DFT results

- LaHfAu2Ga2 [Amm2], neutral Ga vacancy, 24-atom cell: r²SCAN (remark: doubtful: the average over energy may be far from the value at the Fermi level itself, and can even change the other way) electronic density of states near the Fermi level (within about 0.4 eV) 0.599 states/eV per atom
- Ge7S3SeTe3 [P1], Cu substituting for Ge (next to 1 S and 2 Se), 1 in 14: PET-OMat-S (machine-learned potential) (remark: doubtful) substitution energy E_sub 0.10 eV
- Y6GeTe3Se2 [C2/m, No. 12], (010) face, thickness t = 6.2 Å: r²SCAN γ_surf 0.82 J/m^2
- In5P2AsSb2 [Imm2], (100) surface, 4.4 Å film: r2SCAN+SOC (remark: doubtful: it includes the strain energy of another functional's geometry) γ_surf 0.44 J/m^2
- CaPdNi2 [R-3m], neutral Ca vacancy (6-fold site), 36-atom cell: r²SCAN electronic density of states near the Fermi level (within about 0.4 eV) 0.722 states/eV per atom, DOS spin polarization near EF -52.28 %, total spin magnetic moment of the cell 10.26 μ_B, maximum spin magnetic moment on a single atom 0.662 μ_B
- Sn2Ge3SSe4 [Cm], neutral Ge vacancy (site 2 of 3), 30-atom cell, from the pure elements: LDA (remark: doubtful: it includes the strain energy of another functional's geometry) formation energy 0.63 eV
- Zr3TiN4 [P-1], O substituting for N (next to 1 Ti and 5 Zr), 1 in 16: r²SCAN substitution energy E_sub -1.58 eV
- monoclinic wolframite-type CuWO4 [P2/c], (010) surface, 11.0 Å film: HSEsol (remark: not the ground state; doubtful: it includes the strain energy of another functional's geometry) γ_surf 1.07 J/m^2
- Ta2TiNb3Mo10 [Amm2, No. 38]: HSE volume per atom 16.1 Å³/atom
- Ba2Y2Bi2S [I4/mmm], (100) surface, 10.3 Å film: HSE calculated energy band gap 0.00 eV
- InGaAs2 [P-4m2], neutral Ga vacancy, 32-atom cell: GGA-PBEsol calculated ε(lowest unoccupied) − ε(highest occupied) 0.000 eV
- inverse Heusler Fe2NiGa, (110) face, thickness t = 8.0 Å: SevenNet-0 (machine-learned potential) γ_surf 1.59 J/m^2
- Na10CuAgAs4 [P2/m, No. 10]: r²SCAN average bond length from Ag to its 2 closest atoms 2.480 Å, average bond length from Cu to its 2 closest atoms 2.298 Å
- RbTlS [P3m1], (11-20) surface, 8.6 Å film: r²SCAN E_vac − E_CBM 1.60 eV
- Y3Au2Ga [P4/mmm, No. 123], (110) face, thickness t = 5.0 Å: r²SCAN work function 3.38 eV
- rhombohedral lithium metaniobate [R3c, No. 161], neutral Li-on-Nb antisite (Li_{Nb}), 40-atom host supercell: r²SCAN mean outward NN displacement Δr around the defect 0.086 Å, maximum host-atom displacement Δr_max 0.186 Å